Simulation summary

C2 Ge4 Pb1 Si4 Sn1 in No. 8
functional: PET-OMat-S (machine-learned potential)
polycrystalline shear modulus in the Voigt-Reuss-Hill approximation: 38.59 GPa
Hill Young's modulus E_H: 98.98 GPa
largest normal-mode wavenumber at the simulation cell's Brillouin-zone center: 609.2 cm⁻¹
polycrystalline Poisson's ratio ν (Hill average): 0.283
polycrystalline longitudinal sound velocity: 4.948 km s⁻¹
aggregate shear-wave velocity V_S: 2.724 km s⁻¹

In2SeS in R3m
functional: PET-MAD-S 1.6+D3(BJ) (machine-learned potential)
polycrystalline shear modulus in the Voigt-Reuss-Hill approximation: 16.34 GPa
Hill Young's modulus E_H: 41.72 GPa
elastic constant C11: 75.69 GPa
elastic constant C12: 26.97 GPa
elastic constant C13: 13.52 GPa
elastic constant C33: 40.07 GPa